First-principles data

Formula	Space group	Case	Functional	Result
triclinic La2AgAuO4	P-1	1:1 superlattice	SevenNet-0+D3(BJ) (machine-learned potential)	formation energy per atom -2.2 eV per atom
ZrMnGeC	P-6m2	-	PBEsol	mean atomic volume 13 Å^3/atom